Simulation summary

## HfO$_2$ on Si(001) with an interfacial SiO$_2$ layer, added C atom (bonded to 3 H at 1.08 to 1.09 Å and 1 Si at 1.86 Å; 0.3 Å into the amorphous SiO2 from the Si/SiO2 interface at the channel's upper face) at a Si dangling bond (backed by two Si and one O) with added CH3 (charge 0; 0.2 Å into the amorphous SiO2 from the Si/SiO2 interface at the channel's upper face) in a stack
PBEsol ΔSCF on HSE06 geometries results
remark: atoms' shifts narrowly missed their lab check; one small model of the interface
core-level C 1s binding energy (from the valence band maximum of Si, calibrated to one measured line): 283.45 eV

## clean (010)-oriented NiSi surface (Pnma convention, b shorter than a and c), C atom (bonded to H and 2 C; one of 4 alike) of intact adsorbed benzotriazole, 0.89 nm⁻² coverage
RPBE ΔSCF on r2SCAN+rVV10 geometries results
remark: its lab check passed, but had no case like this; the thin slab distorts; the surface is metastable, as it has a lower form
core-level C 1s binding energy (from the Fermi level, calibrated to one measured line): 284.48 eV